wurtzite ZnO, Sc dopant on a Zn site (Sc_Zn), net charge +1 e / r2SCAN / Sc off-site displacement Δr: 0.05 Å
3C-SiC, Sc dopant on a C site (Sc_C), relaxed off-site Sc, interstitial–vacancy-like configuration, defect charge +1 / r2SCAN / Sc off-site displacement Δr: 1.35 Å
zinc-blende GaAs (F-43m, #216), Sc dopant on a Ga site (Sc_Ga), charge state q = 0 / r2SCAN / Sc off-site displacement Δr: 0.00 Å